Computed values

We ran rVV10 on TaWSe3Te (Pm) and found that its theoretical electronic band gap is 0.00 eV.
When NbV2C (Cmcm, No. 63) is calculated with r2SCAN, the unit-cell edge length a is 3.087 Å, the lattice parameter b is 8.871 Å, the c-axis lattice parameter is 6.919 Å, the mass per unit volume is 7.250 g/cc and the mean distance to the closest neighbouring atom is 2.246 Å.